With DFT-r2SCAN, we obtain for HfLi2Pd2 (space group I4/mmm) a mean Bader charge (Li) of 0.85 e, a mean Bader charge (Hf) of 1.68 e and a mean Bader charge (Pd) of -1.69 e.
Calculations on GeLa2Si2 (space group Cmcm) with DFT-r2SCAN yield a mean Bader charge (La) of 1.33 e, a mean Bader charge (Ge) of -1.20 e and a mean Bader charge (Si) of -0.73 e.
Calculations on GaGe2Mg6 (space group Immm) with DFT-r2SCAN yield a mean Bader charge (Mg) of 1.51 e, a mean Bader charge (Ga) of -3.10 e and a mean Bader charge (Ge) of -2.99 e.
With DFT-r2SCAN, we obtain for Co5FeSc6 (space group Immm) a mean Bader charge (Sc) of 1.41 e, a mean Bader charge (Fe) of -1.23 e and a mean Bader charge (Co) of -1.45 e.
With DFT-r2SCAN, we obtain for In2NiZr (space group Cmcm) a mean Bader charge (Zr) of 1.39 e, a mean Bader charge (Ni) of -0.87 e and a mean Bader charge (In) of -0.26 e.
Calculations on CuNi2Zn (space group P4/mmm) with DFT-r2SCAN yield a mean Bader charge (Ni) of -0.13 e, a mean Bader charge (Cu) of -0.01 e and a mean Bader charge (Zn) of 0.27 e.
Calculations on NdHo3S6 (space group P21/m) with DFT-r2SCAN yield a mean Bader charge (Nd) of 1.97 e, a mean Bader charge (Ho) of 1.98 e and a mean Bader charge (S) of -1.32 e.
Calculations on As2AuNi (space group P-3m1) with DFT-r2SCAN yield a mean Bader charge (Ni) of 0.13 e, a mean Bader charge (Au) of -0.15 e and a mean Bader charge (As) of 0.01 e.
Calculations on PdPt8In2 (space group Immm) with DFT-r2SCAN yield a mean Bader charge (Pd) of 0.16 e, a mean Bader charge (Pt) of -0.29 e and a mean Bader charge (In) of 1.08 e.
Calculations on C2H12FN6O3P (space group Cm) with r2SCAN+rVV10 yield a mean Bader charge (C) of 1.85 e, a mean Bader charge (H) of 0.50 e, a mean Bader charge (P) of 3.87 e, a mean Bader charge (O) of -1.55 e, a mean Bader charge (N) of -1.34 e and a mean Bader charge (F) of -0.85 e.
With DFT-r2SCAN, we obtain for In3Pt4SiY2 (space group P-4m2) a mean Bader charge (Y) of 1.81 e, a mean Bader charge (Pt) of -1.31 e, a mean Bader charge (In) of 0.46 e and a mean Bader charge (Si) of 0.24 e.
With DFT-r2SCAN, we obtain for Cu2O3 (space group Ia-3) a mean Bader charge (Cu) of 1.38 e and a mean Bader charge (O) of -0.92 e.